Simulation summary

| formula | system | method | remark | result |
|---|---|---|---|---|
| non-crystalline SiO2 with free OH at an areal density of 1.4 nm⁻² | etch step (*O)3Si(OH) + HF(g) + NH3(g) → (*O)3SiF + H2O(g) + NH3(g) (HF replacing OH, with NH3 as the proton's relay), initial coordination shell of the reacting Si: 4 O at 1.62, 1.63, 1.65 and 1.66 Å, scissile bond 1.62 Å, supercell area 1.45 nm² | transition-state theory on RPBE//r²SCAN+rVV10 | r2SCAN+rVV10 missed its lab check on barriers; a lower path may exist; one patch of a glass that a learned potential made; one site of one small amorphous model; the surface is metastable, as it has a lower form | log10 of the elementary-step rate constant in s⁻¹ from the adsorbed state at T = 25 °C 0.5; log10 of the elementary-step rate constant in s⁻¹ from the adsorbed state at T = 250 °C 6.1; log10 of the elementary-step rate constant in s⁻¹ from the adsorbed state at T = 600 °C 9.1 |
| HfF4(100) | ligand transfer F* + Ga(CH3)3 → CH3* + GaF(CH3)2, which hands CH3 to a top Hf atom (originally bonded to 6 F), 1.52 nm² cell | transition-state theory on r²SCAN+rVV10 | this method missed its lab check on barriers; a lower path may exist; the products lie above the transition state | log10 k_ads→TS (s⁻¹) at 150 °C, adsorbed state as reactant 10.4; log10 k_ads→TS (s⁻¹) at 250 °C, adsorbed state as reactant 10.8; log10 k_ads→TS (s⁻¹) at 350 °C, adsorbed state as reactant 11.0 |
| clean cation-polar (A) InP(111)-2×2 surface | reaction GaCl3(g) → GaCl2* + Cl* (dissociative adsorption; GaCl2 goes to the P atom and Cl to the In atom) at two bonded surface atoms (bare In and bare P), 1.80 nm² simulation cell | transition-state theory on HSE06-D3(BJ)//r²SCAN+rVV10 | r2SCAN+rVV10 missed its lab check on barriers | log10 k_ads→TS (k in s⁻¹) at 400 °C 11.7; log10 k_ads→TS (k in s⁻¹) at 550 °C 11.8; log10 k_ads→TS (k in s⁻¹) at 700 °C 11.9 |
| bare α-Al2O3(0001) | reaction SiCl4 → SiCl3* + Cl* (dissociative adsorption), computational cell spanning 1.37 nm^2 | transition-state theory on r²SCAN+rVV10 | this method missed its lab check on barriers | log10 surface reaction rate constant (s⁻¹, from the adsorbed state, 300 °C) 5.8; log10 surface reaction rate constant (s⁻¹, from the adsorbed state, 400 °C) 6.8 |